With GGA-PBE, we obtain for CuAlTe2 (space group P3m1) (remark: doubtful) a bulk modulus of 44 GPa.
With GGA-PBEsol, we obtain for Zn substituting for B (next to 4 As) in InB2PAs2 (space group P3m1) (1 in 8) a substitution energy of -0.38 eV.
Calculations on a neutral Ni monovacancy (VNi) in PdNiGe2 (space group Pmn2_1) (supercell size: 32 atoms, reference: pure elements) with r²SCAN (remark: doubtful: it includes the strain energy of another functional's geometry) yield a formation energy of 1.23 eV.
Calculations on the (11-20) surface of ilmenite CdSnO3 (space group R-3) (11.0 Å film) with r²SCAN yield an ionization energy of 7.12 eV.
Calculations on the (11-20) surface of TiAl4 (space group R-3m) (5.9 Å film) with PET-OMAD-S (machine-learned potential) yield a surface energy of 1.32 J/m2.
With rSCAN, we obtain for a neutral Na vacancy in NaNCO (space group R3m) (32-atom cell) a net spin moment of the cell of 1 μB and a largest spin moment on one atom of 0.102 μB.
With MACE-MPA-0+D3(BJ) (machine-learned potential), we obtain for InGaSb2 (space group Pmn2_1) a volume of 31.5 Å³/atom.
With GGA-PBEsol, we obtain for the (100) facet of Mg3H2Cl4 (space group I4/mmm) (thickness t = 7.3 Å) a surface energy of 0.14 J/m2.
With r²SCAN, we obtain for NaSb2 (space group Fd-3m) a lattice constant a of 8.977 Å.
With GGA-PBEsol, we obtain for the (100) facet of ThNi (space group Pnma) (thickness t = 20.8 Å) a density of states within about 0.2 eV of the Fermi level of 0.967 states/eV per atom.
Calculations on As substituting for S in CaPbS2 (space group R-3m) (1 in 14) with PET-MAD-S 1.6 (machine-learned potential) yield a substitution energy of 2.13 eV.
Calculations on a neutral V vacancy in V2AlC MAX phase (space group P63/mmc) (32-atom cell, from the pure elements) with PET-MAD-S 1.6 (machine-learned potential) yield a formation energy of 3.54 eV.
With LAK, we obtain for Ta3AlCN3 (space group Pmm2) a density of states within about 0.4 eV of the Fermi level of 0.264 states/eV per atom.
Calculations on TiHfNbC3 (space group P3m1) with GGA-PBE (remark: doubtful: it includes the strain energy of another functional's geometry) yield a formation energy of -0.86 eV/atom.
Calculations on Nb on the Mo site (NbMo) (next to 6 Te) in Mo2STe3 (space group P-3m1) (1/12 substitution) with rev-vdW-DF2 (remark: doubtful) yield a substitution energy of -0.46 eV.
With GGA-PBEsol, we obtain for a slab cut parallel to the (110) plane of CoFe (~10 Å thick, outermost Fe replaced by Mo) a net magnetic moment of 1.48 μB/atom.